* Co in place of one Ru atom 4.4 Å below the Ru(10-11) surface: rev-vdW-DF2 (remark: a lower magnetic state may have been missed) height of Co relative to the top atomic plane of the clean surface -4.39 Å, distance of Co from the ideal lattice position 0.02 Å, distance from the cobalt atom to its nearest ruthenium neighbor 2.61 Å, AIM atomic charge q_Co 0.07 e, net change in the slab magnetic moment 0.0 Bohr magnetons, maximum host-atom displacement 0.05 Å